GGA-PBEsol predicts that the (11-20) surface of AgInSn (P3m1) (8.4 Å film) (remark: doubtful) has a N(E) within ~0.2 eV of EF of 0.477 states/eV per atom.
GGA-PBEsol predicts that O-site P in rutile SnO2 (P4_2/mnm, no. 136) (sublattice concentration 1/16) (remark: doubtful) has a substitution energy E_sub of 6.15 eV.
GGA-PBEsol predicts that the neutral Pt self-interstitial in In7 Pt3 (Im-3m, no. 229) (40-atom simulation cell) has a maximum host-atom displacement of 0.100 Å.
r²SCAN predicts that the (11-20) surface of TaNb3N4 (P-6m2) (5.9 Å film) has a workfunction of 3.86 eV.
PBE0@PBE gives S1 Se1 (C2, no. 5) a calculated band gap of 2.42 eV.
LDA predicts that the (11-20) C1 S1 Tl2 V1 surface (P-6m2, no. 187) (5.1 Å thick film) (remark: doubtful) has a maximum local spin moment of 0.894 Bohr magnetons.
MACE-MPA-0 (machine-learned potential) predicts that Nb substituting for V in WVS2Te2 (P-6m2) (1 in 4) (remark: doubtful: it includes the strain energy of another functional's geometry) has a substitution energy E_sub of 0.07 eV.
revPBE gives the (110) B2 CsCl surface (14.4 Å thick film) (remark: doubtful: it includes the strain energy of another functional's geometry) a surface energy per unit area of 0.05 J/m^2.
r²SCAN predicts that a neutral vacant Si site (site 2 of 2) in ordered Sn0.25Si0.75O2 (Cmmm, no. 65) (24-atom supercell, referenced to the pure elements) has an E_form of 14.32 eV.
GGA-PBEsol predicts that hexagonal antiperovskite BiBa3N has an atomic volume of 33.1 A^3/atom.
GGA-PBEsol gives the (11-20) CuPt-ordered Ga0.5Al0.5As surface (6.0 Å thick film) a VBM depth below vacuum of 5.20 eV.
r2SCAN+rVV10 gives zinc-blende AlN a calculated largest spacing between adjacent energy levels near the Fermi level of 3.897 eV and a calculated E_LUMO − E_HOMO of 3.897 eV. As measured, it has a band gap of 5.34 eV (zinc blende, indirect).
HSE06@PBE gives the (010) surface of Cd2ZnS2Se (Imm2) (18.2 Å film) a conduction band minimum below the vacuum level of 4.13 eV.
RPBE gives the (110) ordered In0.5Ga0.5N surface (I-42d, no. 122) (6.8 Å thick film) a VBM depth below vacuum of 5.10 eV.
GGA-PBEsol predicts that In1 O3 Sc1 (R32, no. 155) has a polycrystalline shear modulus in the Voigt-Reuss-Hill approximation of 69.94 GPa, an E_Hill of 185.4 GPa, a second-order elastic constant C11 of 294.6 GPa, a second-order elastic constant C12 of 154.4 GPa, a second-order elastic constant C13 of 120.5 GPa and a second-order elastic constant C33 of 234.7 GPa.
GGA-PBE gives LaScO3 (P21/m) a static dielectric constant κ of 16.7. As measured, LaScO3 (Pnma) has a static permittivity of 30 (298 K).